Simulation summary

monoclinic HfO2 (space group P21/c), Y on Hf's site next to interstitial H, charge -1, spin 1/2, about C1 symmetry, nucleus: Hf with 7 O at 2.05 to 2.24 Å, 3.54 Å from the atom with the most spin by hybrid DFT (HSE06) (remark: this charge is never the stable one) → spin-up minus spin-down electron count in the atom's Voronoi cell 0.011 electrons, d-orbital spin population in the atom's PAW sphere 0.010 electrons